DFT results

LAK run on W3MoSi8 in C2/m finished: computed band gap = 0.00 eV
WC run on Sr2TiTaO6 in P4/mmm, +1.5% uniaxial strain along [100] finished: computed band gap = 0.00 eV
LDA run on In2GaAlO6 in Cm, biaxially strained by +3% in the (001) plane finished: computed band gap = 1.69 eV
AM05 run on L12 InPt3 in Pm-3m finished: computed band gap = 0.00 eV; vs experiment: band gap = 0 eV (Cu3Au type, a metal, no gap)
r2SCAN run on CdSnSi2O6 in C2/c, biaxially strained by +2.4% in the (001) plane finished: computed band gap = 3.21 eV
PBEsol run on Ba3TaTi2O9 in P4/mmm, biaxially strained by +2% in the (001) plane finished: computed band gap = 0.00 eV
PBEsol run on potassium manganese trifluoride in Pm-3m, using the KCuF3 cell parameters (remark: doubtful) finished: computed band gap = 0.58 eV
PBE run on Pt5NiGe2Si2 in Cm, -3% biaxial strain in the (001) plane finished: computed band gap = 0.00 eV